Computed values

formula; symmetry; case; theory; remark; result; expt.
InAuNi; Imma; -; BLYP; -; mean atomic volume 20 Å3/atom; -
ZrCdK2O4; I-4; -; r²SCAN; -; mean atomic volume 19 Å3/atom; -
CuRh2Mg3; P4/mmm; -; PET-OMAD-S (machine-learned potential); -; "G_Hill 53.44 GPa; Young's modulus (Voigt–Reuss–Hill average) 136.4 GPa; elastic tensor component C11 145.7 GPa; elastic tensor component C12 84.95 GPa; elastic tensor component C13 74.24 GPa; elastic tensor component C33 155.7 GPa"; -
AlGa3N3P; R3m; -; HSE; -; average electron effective mass 0.20 m_0; -
RuTi2Si2; Immm; -0.8% equibiaxial strain in (001); PET-OMat-S (machine-learned potential); without LO-TO splitting; top zone-centre optical mode 513 cm^-1; -
wurtzite ZnO; P63mc; -1% biaxial strain in the (10-10) plane; GGA-PBEsol; -; calculated E_g (direct) 0.702 eV; unstrained ZnO (adamantine, P63mc): band gap 3.3 eV (300 K)
AlZn2Y4Mg; R-3m; -; PET-OMAD-S (machine-learned potential); -; "G_Hill 26.87 GPa; Young's modulus (Voigt–Reuss–Hill average) 69.15 GPa; elastic tensor component C11 104.6 GPa; elastic tensor component C12 35.81 GPa; elastic tensor component C13 22.86 GPa; elastic tensor component C33 114.1 GPa"; -
BiCa2I; R-3m; -; PBEsol+D3; doubtful: it includes the strain energy of another functional's geometry; ΔH_f -1.3 eV/atom; -
MgIr2Sn2; P-3m1; -; r²SCAN; -; "a 4.470 Å; cell parameter along the c axis 5.433 Å; theoretical density 11.41 g cm⁻³; average nearest-neighbor distance 2.688 Å; minimum first-shell coordination distance d_min of Sn 2.674 Å; maximum distance from Sn to its first-shell neighbors 2.760 Å"; -
AlScLi2O4; I-42m; -; TASK; -; average electron effective mass 3.07 m_0; -
TaNaN2; I-42d; -; PET-MAD-S 1.6+D3(BJ) (machine-learned potential); -; bulk modulus K 65 GPa; -
Ti2N; P-3m1; +3.6% shear strain between [11-20] and [1-100]; GGA-PBEsol; -; lowest Γ-point phonon frequency excluding acoustic modes (imaginary reported as negative) 191.2 cm^-1; -
AgCa2LiF6; R3; -; GGA-PBEsol; -; mean atomic volume 14 Å3/atom; -
MoAl2Cu; P4/mmm; -; HSE; -; calculated energy band gap 0.0 eV; -
lithium indium oxide (LiInO2); I-42d; -; MGGAC; -; average electron effective mass 0.36 m_0; -
InMg2N; R-3m; -; GGA-PBEsol; -; "lowest Γ-point phonon frequency excluding acoustic modes (imaginary reported as negative) 46.08 cm^-1; phonon contribution to the basal-plane electrical resistivity at 300 K 20.70 uOhm cm; phonon-induced electrical resistivity in the c direction at 300 K 144.1 uOhm cm; λ 0.615; conduction-electron mean free path at 300 K 6.273 nm"; -
TaZrSi; I4/mmm; [001]–[100] shear strain: +1.5%; HSE; -; lowest Γ-point phonon frequency excluding acoustic modes (imaginary reported as negative) 138.1 cm^-1; -
Ru2MnNb; P4/mmm; -; MACE-MPA-0 (machine-learned potential); -; lowest Γ-point phonon frequency excluding acoustic modes (imaginary reported as negative) 120.5 cm^-1; -
potassium hydrosulfide (KHS); P21/m; -2.4% equibiaxial strain in (001); LDA; doubtful: it relaxed to a cell whose proportions differ from the given one's by over 8%; "strain energy per atom 4.325 meV/atom; mean biaxial stress (tension positive) -1.489 GPa"; -
manganese aluminum boride MAB phase; -; -; WC; -; net magnetic moment μ 0.1 Bohr magnetons per atom; -
V2Cs2TeSSe4; P1; -; GGA-PBEsol; without LO-TO splitting; top zone-centre optical mode 439 cm^-1; -
B4 magnesium selenide; -; +0.75% equibiaxial strain in (11-20); GGA-PBEsol; -; mean atomic volume 26 Å3/atom; -
Ga2In2Cd4SrBa; Amm2; -; GGA-PBEsol; -; "DOS within ~0.2 eV of E_F 0.400 states/eV per atom; G_Hill 24.67 GPa; Young's modulus (Voigt–Reuss–Hill average) 63.20 GPa; Poisson's ratio (Hill) 0.281; longitudinal sound velocity v_l (polycrystalline) 3.438 km/s; shear sound speed (polycrystalline) 1.898 km/s"; -
hexagonal-diamond Ge; P63/mmc; -1.5% uniaxial strain along [1-100]; GFN1-xTB (tight binding); -; "strain energy per atom 1.467 meV/atom; stress along the uniaxial loading direction (positive for tension) -1.368 GPa"; -
Cu2La3; Fmmm; -; r²SCAN; -; mean atomic volume 27 Å3/atom; -
PbFe2Ca3O9; P-3m1; -; HSE; -; mean atomic volume 13 Å3/atom; -
Cs3F2Br; P-3m1; -1.5% equibiaxial strain in (10-10); GGA-PBEsol; -; ε_s 9; -
Be3CdSTe3; R3m; -; GGA-PBEsol; doubtful; average electron effective mass 0.27 m_0; -
Sc3C2; R-3c; -; HSE; -; DOS within ~0.2 eV of E_F 0.535 states/eV per atom; -
RhIrCaO6; P312; same cell size and shape as BaIrRhO6; GGA-PBEsol; -; "DOS within ~0.2 eV of E_F 0.688 states/eV per atom; spin polarization ratio near the Fermi energy 64.57 %; largest local spin magnetic moment μ_spin 0.650 μ_B"; -
PtHfS4; P-3m1; +2% equibiaxial strain in (0001); LDA; -; mean atomic volume 20 Å3/atom; -
MgZnCuInS4; I-4; -; r²SCAN-L; -; mean atomic volume 21 Å3/atom; -